Simulation summary

GGA-PBEsol run on clean distorted cubic TaN(100) surface with an adsorbed Re_2 cluster, lowest-energy 3D or upright configuration (remark: a soft, vacancy-free slab, unlike the real crystal) finished: minimum Re–Re distance within the cluster = 2.18 angstrom, closest contact with a surface N atom = 2.17 angstrom, sum of the Bader charges of the cluster atoms = 0.01 e, cluster net spin magnetic moment from Hirshfeld analysis = 1.9 Bohr magnetons, E_adh, frozen free-cluster reference (positive = bound) = 3.97 eV
r2SCAN+rVV10 run on 5-atom rhenium cluster on an unsupported MoS2 monolayer with one out of 16 upper-layer S atoms missing, most stable flat-lying geometry (remark: the flat form isn't level) finished: minimum Re–Re distance within the cluster = 2.30 angstrom, closest contact with a surface S atom = 2.26 angstrom, sum of the Bader charges of the cluster atoms = 1.20 e, cluster net spin magnetic moment from Hirshfeld analysis = 0.8 Bohr magnetons, E_adh, frozen free-cluster reference (positive = bound) = 8.61 eV
GGA-PBEsol run on a 4-atom Re cluster on bare RuAl(110), lowest heaped or upright form finished: minimum Re–Re distance within the cluster = 2.37 angstrom, closest contact with a surface Ru atom = 2.40 angstrom, sum of the Bader charges of the cluster atoms = -0.82 e, cluster net spin magnetic moment from Hirshfeld analysis = 0.0 Bohr magnetons, E_adh, frozen free-cluster reference (positive = bound) = 13.80 eV
r2SCAN+rVV10 run on Re_2 cluster on the clean AlN(10-10) surface, most stable flat-lying geometry finished: minimum Re–Re distance within the cluster = 2.19 angstrom, closest contact with a surface N atom = 2.01 angstrom, sum of the Bader charges of the cluster atoms = -0.33 e, cluster net spin magnetic moment from Hirshfeld analysis = 1.9 Bohr magnetons, E_adh, frozen free-cluster reference (positive = bound) = 5.90 eV
r2SCAN+rVV10 run on adsorbed Re cluster of size n = 6 on Cu(100), most stable flat-lying geometry finished: minimum Re–Re distance within the cluster = 2.30 angstrom, closest contact with a surface Cu atom = 2.50 angstrom, sum of the Bader charges of the cluster atoms = 0.07 e, cluster net spin magnetic moment from Hirshfeld analysis = 0.3 Bohr magnetons, E_adh, frozen free-cluster reference (positive = bound) = 15.66 eV
r2SCAN+rVV10 run on Re_4 on single-layer WS2, most stable flat-lying geometry finished: minimum Re–Re distance within the cluster = 2.30 angstrom, closest contact with a surface S atom = 2.30 angstrom, sum of the Bader charges of the cluster atoms = 0.93 e, cluster net spin magnetic moment from Hirshfeld analysis = 1.8 Bohr magnetons, E_adh, frozen free-cluster reference (positive = bound) = 3.49 eV